First-principles data

r2SCAN meta-GGA predicts that zirconium dioxide (ZrO2) (No. 87) has a density of 4.20 g/cc, an E_hull (compound itself excluded from the hull) of 153 meV atom⁻¹ and a cohesive energy per atom of 7.38 eV atom⁻¹. As measured, ZrO2 (P21/c) has a cohesive energy of 7.59 eV per atom (atomization enthalpy at 298 K, from measured heats, thermochemical cycle). As measured, ZrO2 (phase not stated) has a density of 6.1 g/cm³ (ceramic, approximate value).
DFT (PBE) gives FeCs2O2F (No. 20) a density of 4.08 g/cc, an E_hull (compound itself excluded from the hull) of 133 meV atom⁻¹ and a cohesive energy per atom of 4.02 eV atom⁻¹.